Compound; System; Functional; Remark; log10 of net reaction events per site per second at 150 °C, disregarding competing reactions; log10 of net reaction events per site per second at 250 °C, disregarding competing reactions; log10 of net reaction events per site per second at 350 °C, disregarding competing reactions; log10 of net reaction events per site per second at 450 °C, disregarding competing reactions
SiOCH, modeled as methylated amorphous SiO2 with 2.8 Si-CH3 and 1.4 OH per nm²; "reaction tBuCOOH → C5H10O2(CH3)* (in which the surface's Si-C bond parts, with what it took from the surface in brackets; tBuCOOH = pivalic acid), surface cell area 1.45 nm², p = 10 Pa"; transition-state theory on HSE06-D3(BJ)//r²SCAN+rVV10; "r2SCAN+rVV10 missed its lab check on sticking probabilities; one patch of a glass that a learned potential made; the slab may have a lower form; with estimated vibrations"; -31.8; -26.0; -22.0; -19.2